Computed values

crystal & symmetry & system & method & result \\
\hline
W$_{2}$MoS$_{6}$O$_{3}$ & Cmmm, orthorhombic & - & hybrid DFT (HSE06) & calculated energy gap 0.00 eV \\
CaMgNH & I41md & - & DFT-PBE & C$_{33}$ 95.99 GPa; C$_{44}$ 54.33 GPa; VRH Poisson's ratio 0.183; polycrystalline longitudinal sound velocity 7.620 km s⁻¹; speed of sound (shear waves, polycrystal) 4.748 km s⁻¹; θ$_{D}$^el 652.6 K \\
HfSnTe4 & P-3m1 & - & PBE+D3(BJ) & volume per atom 30.2 A^3/atom \\
Sc$_{2}$In$_{2}$Al$_{3}$N$_{7}$ & R3m, rhombohedral & (0001)-plane biaxial strain: -1.5% & DFT-PBEsol & volume per atom 10.1 A^3/atom \\